Crystal  Symmetry  System  Functional  Result
Ga₂Si₂O₇  C2/m, no. 12  -  SevenNet-l3i5 (machine-learned potential)  softest optical mode frequency at q = 0 (negative if unstable) 84.14 cm^-1
C₁₆H₁₀ZnN₄O₂  P1̄, no. 2  pressure: 3 GPa  PET-OMAD-S+D3(BJ) (machine-learned potential)  softest optical mode frequency at q = 0 (negative if unstable) -25.63 cm^-1
C₆H₄F₄Br₂N₂  P1̄, no. 2  -  rVV10  softest optical mode frequency at q = 0 (negative if unstable) 36.96 cm^-1
platinum palladium silicide PtPdSi₂  P2₁/m, no. 11  -  MACE-MPA-0 (machine-learned potential)  softest optical mode frequency at q = 0 (negative if unstable) 50.43 cm^-1
cadmium mercury oxide Cd₂HgO₃  Imm2, no. 44  -  GAM  softest optical mode frequency at q = 0 (negative if unstable) 49.61 cm^-1
yttrium platinum germanide YPt₃Ge  P4mm, no. 99  -  PBEsol  softest optical mode frequency at q = 0 (negative if unstable) 84.41 cm^-1
Ag₂SiS₃  Cc, no. 9  -  PET-OMat-S (machine-learned potential)  softest optical mode frequency at q = 0 (negative if unstable) 25.12 cm^-1
calcium scandium antimonide CaScSb₂  I4/mmm, no. 139  -  PET-OMAD-S (machine-learned potential)  softest optical mode frequency at q = 0 (negative if unstable) -54.39 cm^-1
Ge2Mg2S3Te  Cm  -  PET-MAD-S 1.6 (machine-learned potential)  softest optical mode frequency at q = 0 (negative if unstable) 63.92 cm^-1
Ta-V-Co compound TaVCo  P4/nbm, no. 125  -  PBEsol  softest optical mode frequency at q = 0 (negative if unstable) 73.87 cm^-1
Al5N2PAs2  Imm2  -  PET-MAD-S 1.6 (machine-learned potential)  softest optical mode frequency at q = 0 (negative if unstable) 94.28 cm^-1
C₂Cl₄N₃As  Cmcm, no. 63  -  rVV10  softest optical mode frequency at q = 0 (negative if unstable) 36.20 cm^-1
Ga₄AlAsN₆  R3, no. 146  -  PET-OMat-S+D3(BJ) (machine-learned potential)  softest optical mode frequency at q = 0 (negative if unstable) -49.48 cm^-1
barium osmium oxide Ba₂Os₂O₇  Fd3̄m, no. 227  -  PET-OMat-S (machine-learned potential)  softest optical mode frequency at q = 0 (negative if unstable) -40.52 cm^-1
V-Rh compound V₂Rh₃  I4/mmm, no. 139  -  MACE-MPA-0 (machine-learned potential)  softest optical mode frequency at q = 0 (negative if unstable) 73.53 cm^-1
Hf3Nb2N5  C2/m  -  PET-OMAD-S (machine-learned potential)  softest optical mode frequency at q = 0 (negative if unstable) 73.80 cm^-1
Pt-Ni compound PtNi₈  I4/mmm, no. 139  -  PET-OMat-S (machine-learned potential)  softest optical mode frequency at q = 0 (negative if unstable) 133.3 cm^-1
Cu2ZnGeSTe3  Cm  -  MACE-MPA-0 (machine-learned potential)  softest optical mode frequency at q = 0 (negative if unstable) 55.41 cm^-1
RbAsBr₄  C2, no. 5  -  PBEsol  softest optical mode frequency at q = 0 (negative if unstable) 30.96 cm^-1
gold nickel phosphide AuNiP  P4/nmm, no. 129  -  PBEsol  softest optical mode frequency at q = 0 (negative if unstable) 41.15 cm^-1
barium zirconium nitride BaZrN₂  R3̄m, no. 166  -  BEEF-vdW  softest optical mode frequency at q = 0 (negative if unstable) -121.5 cm^-1
RhTeBr  P3m1, no. 156  -  rev-vdW-DF2  softest optical mode frequency at q = 0 (negative if unstable) 111.0 cm^-1
La4Ru3Cu  Pmm2  -  PET-OMat-S (machine-learned potential)  softest optical mode frequency at q = 0 (negative if unstable) 43.22 cm^-1
RbZnCrF6  P312  -  PET-OMat-S (machine-learned potential)  softest optical mode frequency at q = 0 (negative if unstable) 69.95 cm^-1
C₆H₃I₃  P2₁2₁2₁, no. 19  -  HSE06+D3  softest optical mode frequency at q = 0 (negative if unstable) 14.28 cm^-1
C₆H₂₂Br₄N₂Sn  P1̄, no. 2  pressure: 4 GPa  rVV10  softest optical mode frequency at q = 0 (negative if unstable) 42.18 cm^-1
Al₃PAs₂  I4̄m2, no. 119  at the lattice parameters of Ga₃PAs₂  r2SCAN  softest optical mode frequency at q = 0 (negative if unstable) 100.5 cm^-1
Y₂TeS  P6₃/mmc, no. 194  -  HSE06  softest optical mode frequency at q = 0 (negative if unstable) 77.08 cm^-1
Ga3Al2N2As3  Cm  -  SevenNet-0 (machine-learned potential)  softest optical mode frequency at q = 0 (negative if unstable) 58.37 cm^-1
In₂SSe₂  Cc, no. 9  -  PET-OMat-S (machine-learned potential)  softest optical mode frequency at q = 0 (negative if unstable) 38.25 cm^-1
K₂WCl₄I₂  I4/mmm, no. 139  -  PET-OMat-S (machine-learned potential)  softest optical mode frequency at q = 0 (negative if unstable) -50.00 cm^-1
lead rhodium oxide PbRhO₃  P6₃/mmc, no. 194  -  PBEsol  softest optical mode frequency at q = 0 (negative if unstable) -149.0 cm^-1; optical reflectivity at a wavelength of 589 nm 25.84 %; n(589 nm) 2.788; k (589 nm) 0.829; k (193 nm) 2.210